1. polar o-phase (Pca21) HfO₂ (011) film with 8 layers of metal ions and vacuum on both sides, polar direction c, 3 O → 2 N exchanges at a density of 1 per 37 Å² on each side: r2SCAN+rVV10 (remark: not checked against measurements) ⟨q_Bader⟩ of cations in cation layer 7 (numbered from the surface that P points to) 2.56 e, ⟨q_Bader⟩ of cations in cation layer 8 (numbered from the surface that P points to) 2.51 e
2. polar o-phase (Pca21) Hf₀.₅Zr₀.₅O₂ (011) film with 8 layers of metal ions and vacuum on both sides, polar axis c, Hf and Zr in alternate planes, in-plane lattice relaxed, with areas as cut, with 1 × (OH⁻ added on the positive face and H⁺ added on the negative face) per 37 Å² cell: r2SCAN+rVV10 (remark: not checked against measurements) ⟨q_Bader⟩ of cations in cation layer 7 (numbered from the surface that P points to) 2.68 e, ⟨q_Bader⟩ of cations in cation layer 8 (numbered from the surface that P points to) 2.62 e